First-principles data

Crystal	Symmetry	Case	Functional	Remark	Kink creation energy [meV]
cubic titanium(III) nitride	No. 225	kink in a ledge lying along [010] on the (100) surface plane, ideal (1×1) termination, via the high-index (13 -1 3) face with a kink every 6.3 Å and 9.1-Å-wide terraces, averaged over its two kinds of kink	r²SCAN+rVV10 on rescaled PBEsol geometries	this method missed its lab check; a single point with large forces left, so relaxing it would change the energy; run without spin, though a magnetic state lies lower	474